DFT results

formula, case, theory, result
Si(100)-2×1 slab with one OH on every dimer atom on one side of the row and one H on every dimer atom on the other, "reaction O-H* + InMe3 → O-InMe2* + CH4 (first ligand exchange), simulation box cross-sectional area: 1.18 nm2", r2SCAN+rVV10, "μ_z(TS) − μ_z(initial surface) per cell with z pointing out of the surface 0.06 e Å; TS partial charge on the reacting O atom (Hirshfeld partitioning) -0.29 e; TS partial charge on the reacting H atom (Hirshfeld partitioning) 0.07 e; TS partial charge on the reacting In atom (Hirshfeld partitioning) 0.55 e; TS partial charge on the reacting C atom (Hirshfeld partitioning) -0.25 e; net change over the step in the simulation cell's out-of-plane dipole (positive outwards, initial surface to final surface, any gas-phase product removed) 0.17 e Å"
F-terminated α-quartz SiO2(0001) (9.7 F/nm²), "etch step (*O)SiF3 + HF(g) + HF(g) → *OH + HF(g) + SiF4(g) (HF breaking the last Si-O back bond, with a second HF as the proton's relay; once the site has reacted with 1 HF), simulation box with 1.44 nm² in-plane area", r2SCAN+rVV10, "change in perpendicular dipole moment per cell from the starting surface to the end of the step (positive towards the vacuum, any evolved gas removed) 0.14 e Å"